{"formula": "NaRuO2F2", "sg": "P-421c", "xc": "HSE", "calculated electronic band gap [eV]": 1.54}
{"formula": "FeB2", "sg": "P21/m", "case": "double counting: fixed, bands: pbesol, kelvin: 600", "xc": "PBEsol+DMFT at 600 K with a fixed double counting, paramagnetic", "calculated paramagnetic-phase band gap from dynamical mean-field theory [eV]": 0.0, "DMFT mass enhancement": 1.78, "Sommerfeld coefficient γ per formula unit from DMFT [mJ/(mol K²)]": 8.2, "largest long-lived local moment along one axis in paramagnetic DMFT [μB]": 0.58, "largest equal-time local moment ⟨m_z²⟩^(1/2) from dynamical mean-field theory (DMFT) [μB]": 1.81}
{"formula": "Co6Ni4Pd3Cu11", "sg": "P2/m", "xc": "r²SCAN", "shear modulus [GPa]": 67, "modulus of elasticity in tension [GPa]": 180}
{"formula": "VCo3Pd2", "sg": "Pmmm", "xc": "r²SCAN", "largest site-resolved magnetic moment [μB]": 2.08, "magnetization [T]": 0.65, "magnitude of the spin polarization at the Fermi level [%]": 57}
{"formula": "BiNi3O6", "sg": "R-3", "xc": "r²SCAN+U+rVV10", "atomic volume [A^3/atom]": 10.6}
{"formula": "MnAl3", "sg": "P42/mnm", "xc": "r²SCAN", "B_0 [GPa]": 93}
{"formula": "K2Co2O5", "sg": "Cmcm", "xc": "r²SCAN", "net magnetization [μB per atom]": 0.00}
{"formula": "BP3O6N2", "sg": "C2", "xc": "r²SCAN+rVV10", "volumetric mass density [g/cm3]": 2.90, "decomposition energy (negative if stable) [meV per atom]": 22, "atomisation energy per atom [eV atom⁻¹]": 5.54}
{"formula": "V2OCl4", "sg": "P42/mmc", "xc": "r²SCAN+U+rVV10", "volumetric mass density [g/cm3]": 2.79, "decomposition energy (negative if stable) [meV per atom]": 27}
{"formula": "Fe9F29", "sg": "P63/m", "xc": "r²SCAN+U", "largest site-resolved magnetic moment [μB]": 4.08, "magnetization [T]": 0.12, "energy advantage of parallel spin alignment over the best alternative arrangement [meV per magnetic atom]": -130}
{"formula": "NiMoO3", "sg": "R3c", "xc": "r²SCAN+U", "volumetric mass density [g/cm3]": 6.26, "decomposition energy (negative if stable) [meV per atom]": 83}
{"formula": "Bi2Mg2O5", "sg": "Cmce", "case": "without spin polarization", "xc": "r²SCAN+U+rVV10", "volumetric mass density [g/cm3]": 7.11}
{"formula": "Na2TcPb", "sg": "P-6m2", "xc": "r²SCAN", "volumetric mass density [g/cm3]": 5.81, "decomposition energy (negative if stable) [meV per atom]": 65, "atomisation energy per atom [eV atom⁻¹]": 2.93, "D(E_F) [per eV per atom]": 0.53}
{"formula": "FrK2As (11-21)", "sg": "P63cm", "xc": "r²SCAN", "remark": "may be polar", "E_surf [J m-2]": 0.21}
{"formula": "Fe2PdS4", "sg": "Cmm2", "xc": "r²SCAN+rVV10", "atomic volume [A^3/atom]": 18.1}
{"formula": "HfV2", "sg": "I41/amd", "xc": "r²SCAN", "E_f [eV atom⁻¹]": 0.03}